| formula | system | functional | remark | result |
|---|---|---|---|---|
| *BH3 → *BH2 + *H over Mo(110) | - | harmonic transition-state theory on rev-vdW-DF2 | this method missed its lab check on barriers | decadic logarithm of the forward rate coefficient in s⁻¹ at 200 °C 10.1; decadic logarithm of the forward rate coefficient in s⁻¹ at 300 °C 10.7; decadic logarithm of the forward rate coefficient in s⁻¹ at 400 °C 11.2; log10(k_rev/s⁻¹) at 300 °C, per site at unit coverages 7.9; reactive sticking coefficient at 300 °C (log10) 0.0 |
| reaction Ru(PhEt)(chd)* + O* → Ru(cyclo[CH2CHCHCHCHCH])(PhEt)* + OH* on Ru(0001) precovered with 5.0 O per nm² | 1.59 nm² cell, PhEt: ethylbenzene, chd: 1,3-cyclohexadiene | harmonic transition-state theory on rev-vdW-DF2 | this method missed its lab check on clean surfaces' barriers; may be too fast, as any rise to the separated fragments isn't counted | log10 of the forward rate constant in s⁻¹ at 200 °C, per site at unit coverages -6.5; log10 of the forward rate constant in s⁻¹ at 300 °C, per site at unit coverages -3.0; log10 of the forward rate constant in s⁻¹ at 400 °C, per site at unit coverages -0.6 |